Ta4GaSi in I422; HSE06 hybrid DFT; density of electronic states g(E) within roughly 0.2 eV on either side of the Fermi level: 0.418 states/eV per atom
ZrCuSiAs-type LaZnAsO in P4/nmm, No. 129; r2SCAN meta-GGA; min. optical phonon freq. at Γ (imag. as negative): 59.85 cm-1; κ_l,avg (300 K): 6.394 W/(m·K); κ_lat ⊥ c at 300 K: 7.837 W/(m·K); mean phonon thermal conductivity κ_ph at 300 K, excluding phonon-isotope scattering: 6.446 W/(m·K)
NbRuAl in Cmcm; r²SCAN+SOC; E_f: -0.46 eV atom⁻¹
hexagonal Mg3Sc3Pt2 in P-62m, No. 189; MS-PBEl; calculated energy gap: 0.00 eV